## Be2GaSi2N5 in Cc, interstitial H
LAK results
remark: in a cell of 40 atoms
binding energy of one added H atom: -3.49 eV
volume that one added H atom takes up: 2.6 Å³